GGA-PBEsol run on monoclinic Li2HgSiSSe3 in Cm, no. 8 (remark: without LO-TO splitting) finished: maximum zone-center phonon frequency (no LO-TO splitting) = 491 cm^-1
MN15-L run on cubic Nb-Ni compound NbNi2 in Fd-3m, no. 227, ε_biax = -0.8% in the (001) plane finished: density of electronic states g(E) within roughly 0.2 eV on either side of the Fermi level = 1.693 states/eV per atom
SCAN run on hexagonal Ni-Ru compound NiRu7 in P-6m2, no. 187 finished: density of electronic states g(E) within roughly 0.2 eV on either side of the Fermi level = 1.057 states/eV per atom
HSE run on tetragonal La-Au-Cd compound LaAu2Cd2 in I4/mmm, no. 139, cell parameters taken from LaAu2Zn2 finished: incompressibility = 130 GPa
EAM (force field) run on tetragonal Ta-Pt compound Ta2Pt in I4/mmm, no. 139 (remark: doubtful: it relaxed to a cell whose proportions differ from the given one's by over 8%; without LO-TO splitting) finished: maximum zone-center phonon frequency (no LO-TO splitting) = 133 cm^-1
r²SCAN run on tetragonal lanthanum yttrium oxide La2YO2 in I4/mmm, no. 139 finished: volume = 29.4 Å^3/atom
DFT-LDA run on orthorhombic Co-Pd compound CoPd5 in Cmmm, no. 65, ↑↑↓ spin order finished: magnetization M = 0.20 μB/atom
RPA@r2SCAN run on monoclinic PoSe2 in C2/m, no. 12 finished: formation enthalpy = -0.06 eV per atom